Simulation summary

Formula, Space group, Functional, Energy relative to zinc blende [meV per atom]
zinc(II) selenide (ZnSe), P6_3/mmc, PBE+D3(BJ), 248.6
GaP, P-6m2, PET-OMat-S (machine-learned potential), 550.1